Crystal, Symmetry, System, Functional, Remark, Electron effective mass [electron masses]
Ga2AlSbAs2, Imm2, -, PBE+D4, -, 0.04
Pb2BiNbO6, Amm2, -, r²SCAN, -, 0.59
ordered Ge0.375Si0.625, C2/c, -, PW91, doubtful, 0.27
HfSi2O6, C222, -1.6% (100) biaxial strain, GGA-PBEsol, -, 0.56
Zn3S2Se, P3m1, +4.5% biaxial (0001) strain at constant perpendicular cell length, GGA-PBEsol, -, 0.12
FeZrO3, R3c, -, GGA-PBE, doubtful: the gap is so narrow that the bands may be inverted, 6.36
InGaAl5As7, Cm, +2% axial strain in the [010] direction, GGA-PBE, -, 0.07
ScCu2InO4, C2/m, -2% (001) biaxial strain, LDA, -, 0.52
YSc2AlN4, Cccm, -, r²SCAN, doubtful, 0.29
Sn2GeSi3N8, Pm, -, GGA-PBE, -, 0.33
PbSnPSb, R3m, -, RPBE, -, 0.38
Sb2AlGaN4, Pm, -, GGA-PBE, -, 0.85